Computed values

HSE06 predicts that a bromine-for-tellurium substitution (site 2 of 6) in monoclinic Hg7SeTe6 in Cm (1 of 18 replaced) has a calculated gap between filled and empty levels of 0.000 eV.
DD-r2SCANH predicts that a gold-for-silicon substitution in β-NaFeO2-type MgSiN2 (12.5% Au-doped) has a calculated gap between filled and empty levels of 2.540 eV, a net spin moment of the cell of 3 μB and a largest spin moment on one atom of 0.723 μB.
LDA predicts that rhombohedral Ga7P6Sb in R3m has a calculated gap between filled and empty levels of 0.000 eV.
HSE06 predicts that a zinc-for-boron substitution in monoclinic AgBO2 in C2/m (1 of 8 replaced) (remark: doubtful: a missing or small moment may come from starting with too little spin, or none) has a calculated gap between filled and empty levels of 0.000 eV.
r2SCAN+rVV10 predicts that a rhodium-for-tungsten substitution in 2H-WS2 (1 of 8 replaced) (remark: doubtful: the moment doesn't fit the electron count, so bands are partly filled on this k-mesh) has a calculated gap between filled and empty levels of 0.000 eV.
SOGGA predicts that As substituting for S (site 7 of 10) in Ta3S5 in P1 (1 in 20) has a calculated gap between filled and empty levels of 0.000 eV.
HSE06 gives K substituting for Sr in Sr2CuSi2O7 in P-421m (1 in 8) a calculated gap between filled and empty levels of 0.637 eV, a net spin moment of the cell of 5 μB and a largest spin moment on one atom of 0.885 μB.
TPSSh gives a tin-for-vanadium substitution in monoclinic CaV2O6 in C2/m (1 of 6 replaced) a calculated gap between filled and empty levels of 1.896 eV, a net spin moment of the cell of 1 μB and a largest spin moment on one atom of 0.736 μB.
DD-RSH-CAM predicts that a calcium-for-copper substitution in hexagonal CuCNS in P63mc (1 of 8 replaced) has a calculated gap between filled and empty levels of 0.000 eV.
r2SCAN+rVV10 predicts that a cadmium-for-tantalum substitution in tetragonal TaAs in I41md (1 of 18 replaced) has a calculated gap between filled and empty levels of 0.000 eV.
PBEsol0 gives a silver-for-copper substitution (5-fold site) in α-Cu3V2O8 in P-1 (1 of 6 replaced) a calculated gap between filled and empty levels of 2.617 eV, a net spin moment of the cell of 4 μB and a largest spin moment on one atom of 0.744 μB.
PBEsol+D3(BJ) gives orthorhombic In6GaN7 in Imm2 a calculated gap between filled and empty levels of 0.000 eV.
PBEsol predicts that a carbon-for-nitrogen substitution (site 3 of 4) in rhombohedral Sc5Al3N8 in R-3m (12.5% C-doped) has a calculated gap between filled and empty levels of 0.000 eV.
HSE06 predicts that an antimony-for-magnesium substitution (site 3 of 3) in rhombohedral Mg3Zn5O8 in R3m (1 of 9 replaced) has a calculated gap between filled and empty levels of 0.000 eV.
DD-RSH-CAM gives a hydrogen-for-silicon substitution in 2H-SiC (1 of 24 replaced) a calculated gap between filled and empty levels of 1.811 eV, a net spin moment of the cell of 1 μB and a largest spin moment on one atom of 0.381 μB.
HSE12 gives orthorhombic MgVO3 in Cmcm a calculated gap between filled and empty levels of 4.910 eV and a largest spin moment on one atom of 1.031 μB.
HSE06 predicts that an iron-for-tin substitution in ilmenite-type CaSnO3 (1 of 8 replaced) has a calculated gap between filled and empty levels of 0.000 eV, a net spin moment of the cell of 4 μB and a largest spin moment on one atom of 3.759 μB.
HSE06 predicts that a germanium-for-gallium substitution (site 2 of 2) in monoclinic In3Ga2AsSb4 in C2 (1 of 6 replaced) has a calculated gap between filled and empty levels of 0.000 eV.
HSE06 gives an antimony-for-arsenic substitution in orthorhombic Ga4N2PAs in Amm2 (1 of 6 replaced) a calculated gap between filled and empty levels of 0.000 eV.
LDA predicts that monoclinic CuGa5Te8 in C2 has a calculated gap between filled and empty levels of 0.063 eV.
M08-HX gives a neutral Te vacancy (3-fold site) in Ca2NiTe4O10Cl2 in P-1 (38-atom cell) a calculated gap between filled and empty levels of 4.383 eV, a net spin moment of the cell of 4 μB and a largest spin moment on one atom of 0.839 μB.
HSE06 gives C substituting for As in SC16 GaAs in Pa-3 (6.25% C) a calculated gap between filled and empty levels of 0.000 eV.
BLYP predicts that cubic Al26TeP27 in F-43m has a calculated gap between filled and empty levels of 0.000 eV.
MS-B86bl gives Pb substituting for In (site 2 of 2) in In4GaAlN6 in R3 (1 in 8) a calculated gap between filled and empty levels of 0.000 eV.
PBEsol predicts that a phosphorus-for-oxygen substitution (site 7 of 7) in triclinic CsHS2O7 in P-1 (1 of 28 replaced) has a calculated gap between filled and empty levels of 1.220 eV.
optB88-vdW gives Cd4HgZnSe6 in P3m1 a calculated gap between filled and empty levels of 0.059 eV.
DD-r2SCANH predicts that an aluminum-for-germanium substitution in tetragonal GeO2 in I-4 (1 of 12 replaced) has a calculated gap between filled and empty levels of 4.665 eV, a net spin moment of the cell of 1 μB and a largest spin moment on one atom of 0.476 μB.
r²SCAN gives Ga7N4P3 in Cm a calculated gap between filled and empty levels of 0.000 eV.
PBEsol gives TiTcPtAl in F-43m a calculated gap between filled and empty levels of 0.063 eV.
r2SCAN+rVV10 gives a tantalum-for-hafnium substitution in orthorhombic HfTe5 in Cmcm (1 of 6 replaced) a calculated gap between filled and empty levels of 0.000 eV.
HSE06 gives a zinc-for-lithium substitution (site 2 of 2) in monoclinic Li2CoSnS4 in Pc (1 of 8 replaced) a calculated gap between filled and empty levels of 1.037 eV, a net spin moment of the cell of 11 μB and a largest spin moment on one atom of 2.592 μB.
HSE06 predicts that a neutral silicon vacancy defect (site 7 of 11) in monoclinic Sn2GeSi11 in Cm (42-atom host supercell) has a calculated gap between filled and empty levels of 0.000 eV.